1. V2O2ClBr, sheet, +2.4% biaxial strain in its plane: MACE-MPA-0 (machine-learned potential) energy relative to the unstrained structure 10.96 meV per atom, mean normal membrane stress (tension positive) 3.196 N/m